* Al2Se4Te in I4/m, no. 87, (110) facet, terminated by half a plane of Te over Se: r²SCAN+rVV10 surface energy 0.4 J/m²
* B6Ge2O16Sr3 in P-1, no. 2, (010) facet, terminated by Sr over O: r2SCAN surface energy 0.8 J/m²
* Bi3AsSe3 in P21/m, (001) surface, ending in Se over BiAs: r²SCAN+rVV10 surface energy 0.3 J/m²
* TlCrO3 in Pnma, (121) surface, ending in O over 2 O: r²SCAN+U surface energy 1.3 J/m²
* CdMg2S2Se in Cmc21, no. 36, (110) facet, terminated by MgS over CdSe: r²SCAN+rVV10 surface energy 0.6 J/m²
* LSO (lutetium oxyorthosilicate), (001) facet, terminated by Lu over O: r2SCAN surface energy 1.6 J/m²
* BaHg in Pm-3m, no. 221, (100) facet, terminated by half a plane of Hg over Ba: r2SCAN surface energy 0.6 J/m²
* calcium iridate in P6322, no. 182, (0001) facet, terminated by half a plane of O over CaIr: r2SCAN surface energy 1.6 J/m²